Calculated properties

Calculations on the cubic BeS(110)/orthorhombic Mg2SiO4(010) interface with r2SCAN+rVV10 yield a work of separation of 1.51 J/m^2, a shortest distance across the interface of 1.59 Å and a dipole potential step across the interface of 1.46 eV.
Calculations on the tetragonal Mn2Au(110)/trigonal TiSe2(0001) interface with r2SCAN+rVV10 yield a work of separation of 1.16 J/m^2, a shortest distance across the interface of 2.53 Å and a contact potential difference Φ(Mn2Au) − Φ(TiSe2) of -0.76 eV.
Calculations on a film of Re(0001) on Mo2N(101) (anti-anatase structure) with r2SCAN+rVV10 yield a work of separation of 4.38 J/m^2, a min(W_sep, 2γ_metal) of 4.38 J/m^2, a Young's contact angle of 68 deg and an equilibrium interface separation deq of 1.03 Å.
Calculations on the trigonal SnSe2(0001)/tetragonal Bi2O2Se(101) interface with r2SCAN+rVV10 yield a work of separation of 0.32 J/m^2, a shortest distance across the interface of 3.30 Å and a dipole potential step across the interface of 0.73 eV.
Calculations on Ir(001) on Zr-ended SrZrO3(101) (orthorhombic perovskite structure) with r2SCAN+rVV10 (remark: this method failed a lab check: a work of adhesion's change between two substrates) yield a work of separation of 1.94 J/m^2, a min(W_sep, 2γ_metal) of 1.94 J/m^2 and a Young's contact angle of 117 deg.
With r2SCAN+rVV10, we obtain for the trigonal HfSe2(0001)/trigonal BaZnO2(10-10) interface a work of separation of 0.37 J/m^2, a shortest distance across the interface of 2.57 Å and a dipole potential step across the interface of -0.23 eV.
With r2SCAN+rVV10, we obtain for the orthorhombic YSi(010)/cubic BeS(110) interface (remark: this method failed a lab check: work of separation) a work of separation of 0.72 J/m^2.
Calculations on the tetragonal YSi2(001)/orthorhombic ZrPtGe(100) interface with r2SCAN+rVV10 yield a work of separation of 3.94 J/m^2, a shortest distance across the interface of 2.45 Å and a contact potential difference Φ(YSi2) − Φ(ZrPtGe) of 0.80 eV.